Simulation summary

Within HSE06 hybrid DFT, the point defect Ag(Zn) in kesterite-type CZGS (1 in every 4 substituted) (remark: doubtful: it includes the strain energy of another functional's geometry) is found to have a ΔE_sub of 2.3 eV. Sc2Zn2Sn (P4/mbm) was studied in PET-MAD-S 1.6 (machine-learned potential), where its formation energy from the elements equals -0.5 eV/atom. Within DFT (PBEsol), the point defect Al(In) (site 3 of 5) in monoclinic Au4In5Sn3 (No. 8) (1 in every 15 substituted) is found to have a DOS within ~0.4 eV of EF of 0.344 states/eV per atom. Within DFT (PBEsol), the (010) facet of monoclinic ordered In0.4Al0.6As (No. 8) (8.3 Å slab) is found to have a specific surface energy of 0.7 J/m2.